Simulation summary

the gas-phase dissociation CClBr⁺ → CCl + Br⁺ by ωB97M-V//ωB97X-D3(BJ) (remark: not checked against measurements) -> fragmentation energy at 0 K 5.30 eV
gas-phase dissociation TiF4(OMe2)⁺ (in loosely held pieces) → TiF3(OMe2)⁺ + F by ωB97M-V//ωB97X-D3(BJ) (remark: not checked against measurements) -> fragmentation energy at 0 K 2.23 eV
gas-phase dissociation Zr(vinyl)Cl3⁻ → Zr(vinyl)Cl2⁻ (rearranged) + Cl by ωB97M-V//ωB97X-D3(BJ) (remark: not checked against measurements) -> fragmentation energy at 0 K 3.95 eV
cleavage of an isolated Ta(SH)⁺ ion into SH⁺ and a neutral tantalum atom by ωB97M-V//ωB97X-D3(BJ) (remark: not checked against measurements; an atom's spin-orbit lowering may be too small) -> fragmentation energy at 0 K 6.32 eV
gas-phase dissociation TaMeCl4⁻ → TaCl4 + CH3⁻ by ωB97M-V//ωB97X-D3(BJ) (remark: not checked against measurements) -> fragmentation energy at 0 K 4.56 eV
gas-phase fragmentation of the SiCl(OH)⁻ anion to SiCl⁻ and neutral OH by ωB97M-V//ωB97X-D3(BJ) (remark: not checked against measurements) -> fragmentation energy at 0 K 4.58 eV
gas-phase dissociation Hf(CF3)(OMe)3⁺ (rearranged) → Hf(CF3)(OMe)2 + OCH3⁺ (rearranged) by ωB97M-V//ωB97X-D3(BJ) (remark: not checked against measurements) -> fragmentation energy at 0 K 3.90 eV
gas-phase dissociation Si(SiMe3)F2⁻ → Si(SiMe3)F + F⁻ by ωB97M-V//ωB97X-D3(BJ) (remark: not checked against measurements) -> fragmentation energy at 0 K 3.77 eV
reaction SiH(NiPr2)⁺(g) → SiH⁺(g) + NiPr2(g) by ωB97M-V//ωB97X-D3(BJ) (remark: not checked against measurements) -> fragmentation energy at 0 K 4.04 eV
gas-phase dissociation SnH2(NCMe)⁻ (in loosely held pieces) → SnH2⁻ + MeCN, NCMe: acetonitrile by ωB97M-V//ωB97X-D3(BJ) (remark: not checked against measurements) -> fragmentation energy at 0 K 0.47 eV
the gas-phase dissociation SnMe(vinyl)⁻ → Sn(vinyl)⁻ + CH3 by ωB97M-V//ωB97X-D3(BJ) (remark: not checked against measurements) -> fragmentation energy at 0 K 2.27 eV
gas-phase dissociation ZnMe(NHtBu)⁻ → ZnMe⁻ + NHtBu by ωB97M-V//ωB97X-D3(BJ) (remark: not checked against measurements; the ion is at best metastable) -> fragmentation energy at 0 K 2.18 eV
reaction ZrF(OH)2⁺(g) → ZrF(OH)⁺(g) + OH(g) by ωB97M-V//ωB97X-D3(BJ) (remark: not checked against measurements) -> fragmentation energy at 0 K 5.54 eV
the gas-phase dissociation CrO2I2⁻ → CrOI2 + O⁻ by ωB97M-V//ωB97X-D3(BJ) (remark: not checked against measurements; unsure, as CCSD(T) disagrees; the double hybrid and the other functionals disagree) -> fragmentation energy at 0 K 6.37 eV
the gas-phase dissociation MoBr(CO)4⁺ → MoBr(CO)3 + CO⁺ by ωB97M-V//ωB97X-D3(BJ) (remark: not checked against measurements; a ground state's spin is unsure) -> fragmentation energy at 0 K 7.29 eV
gas-phase dissociation HfCp2Me2⁻ → HfCp2Me⁻ + CH3 by ωB97M-V//ωB97X-D3(BJ) (remark: not checked against measurements; more diffuse functions might bind the anion more; the ion is at best metastable) -> fragmentation energy at 0 K 2.72 eV